First-principles data

MACE-MPA-0 (machine-learned potential) run on MoTaHf2Si2 (space group Pmn2_1, no. 31), neutral Va_Hf (9-fold site), 24-atom simulation cell, with respect to the elemental phases finished: formation energy = 4.0 eV
LAK run on YLaO3 (space group P-6m2, no. 187), neutral Va_La, 30-atom simulation cell, with respect to the elemental phases (remark: doubtful: it includes the strain energy of another functional's geometry) finished: formation energy = 11.1 eV
r2SCAN run on SnIn3Ni4Cu8 (space group I4mm, no. 107) finished: E_form = 0.0 eV per atom
r2SCAN run on BiAu4Pd4, slab cut parallel to the (100) plane, slab thickness of about 9 Å, indexed in the ordered cell, Au atoms nearest the surface replaced with Li finished: theoretical electronic band gap = 0.0 eV
mBJ run on beta-cristobalite SiO2 (space group I-42d, no. 122), Bi_Si, 12.5% Bi-doped finished: theoretical maximum bandgap in the neighbourhood of the Fermi energy = 4.757 eV, theoretical gap between the highest occupied and lowest unoccupied levels = 1.467 eV [experimental value: undoped SiO2 (hexagonal, P3121): band gap = 8.9 eV (direct)]
r2SCAN run on InBaAs (space group Pnma, no. 62), (001) face, 9.5 Å thick film finished: γ_surf = 0.5 J/m^2
HSE06 run on Cr3C2 (space group Cmcm, no. 63), Mn_Cr (site 1 of 2), 1 in every 18 substituted (remark: doubtful: it includes the strain energy of another functional's geometry) finished: energy of substitution = 1.0 eV
r2SCAN+D3(BJ) run on K2CaSnO4 (space group P2/m), F substituting for O (next to 1 Ca and 2 Sn), 1 in 16 finished: energy of substitution = 0.1 eV